Within PBEsol, the (100) surface plane of Pd₃Pt₄Ru in I4/mmm (thickness t = 9.7 Å) is found to have a DOS within ~0.2 eV of EF of 1.699 states/eV per atom.
The (010) surface plane of Zn₃NiY in P2₁/m (thickness t = 6.0 Å) was studied in HSE06, where its WF equals 3.60 eV.
The (010) surface plane of Cs₂HOCl in P2₁/m (thickness t = 9.3 Å) was studied in HISS (remark: doubtful: it includes the strain energy of another functional's geometry), where its surface energy equals 0.16 J m-2.
NbHf₃C₄ in Cmmm was studied in HSE12s, where its DOS within ~0.4 eV of EF equals 0.171 states/eV per atom.
GaCuPt₂ in Fmmm was studied in r²SCAN, where its DOS within ~0.4 eV of EF equals 0.242 states/eV per atom.
Within LDA, a Ti atom occupying an Al lattice site (Ti(Al)) (site 1 of 2) in Al₂InAs₃ in Cc (sublattice concentration 1/12) is found to have a computed maximum bandgap in the neighbourhood of the Fermi energy of 0.996 eV and a computed E_gap (HOMO-LUMO) of 0.000 eV.
A neutral Sb interstitial in InGaAl3Sb5 in Imm2 (50-atom cell, from the pure elements) was studied in LDA (remark: doubtful: it includes the strain energy of another functional's geometry), where its E_form equals 2.83 eV.
Within r²SCAN, IrLu₂La₄Te₂ in Amm2 is found to have a DOS within ~0.4 eV of EF of 0.886 states/eV per atom and a highest Gamma-point phonon wavenumber of the calculated cell of 147.3 cm-1.